Calculated properties

crystal; space group; system; theory; result
Ir2RhAl8(001) surface; Immm, no. 71; 17.1 Å thick film; PBEsol; density of states within about 0.2 eV of the Fermi level 0.317 states/eV per atom
Hf2PdGe2; P4/mbm; (100) surface, 13.1 Å film; LDA; density of states within about 0.2 eV of the Fermi level 0.572 states/eV per atom
NiCuAl(001) surface; Cmcm, no. 63; 9.5 Å thick film; LDA; density of states within about 0.2 eV of the Fermi level 0.434 states/eV per atom
CaY2Au3(110) surface; P4/mmm, no. 123; 10.1 Å thick film; HSE12s+SOC; density of states within about 0.2 eV of the Fermi level 0.608 states/eV per atom
UCuSb2(101) surface; P4/nmm, no. 129; 3.9 Å thick film; BEEF-vdW; "density of states within about 0.2 eV of the Fermi level 1.378 states/eV per atom; spin polarisation near the Fermi level 76.62 %; largest spin moment on one atom 2.660 μB"
Cs2PdAuO4(010) surface; Amm2, no. 38; 10.4 Å thick film; r2SCAN+D3(BJ); density of states within about 0.2 eV of the Fermi level 0.729 states/eV per atom
Nb2Ti3C5(100) surface; C2/m, no. 12; 17.8 Å thick film; v2-sregTM; density of states within about 0.2 eV of the Fermi level 0.308 states/eV per atom
YB4(101) surface; P4/mbm, no. 127; 5.2 Å thick film; TM; density of states within about 0.2 eV of the Fermi level 0.294 states/eV per atom